Computed values

r2SCAN meta-GGA run on PdCu4Ag [F-43m], on the lattice of PdCu4In finished: DOS within ~0.2 eV of E_F = 0.382 states/eV per atom
r2SCAN+rVV10 run on hexagonal TaGe2 (tantalum digermanide) [P6222] finished: calculated electronic band gap = 0.00 eV [observed: band gap 0 eV (C40, a metal, no gap)]
r2SCAN+rVV10 run on TiSiC2 [Pmm2] finished: DOS within ~0.2 eV of E_F = 0.343 states/eV per atom
r2SCAN meta-GGA run on tetragonal La2Ni4CoSi3 [P-4m2], applied [100]–[001] shear of +3.6% finished: ⟨d_NN⟩ = 2.488 Å, shortest bond length from Co to its first coordination sphere = 2.349 Å, longest Co–neighbour distance in the first coordination sphere = 2.392 Å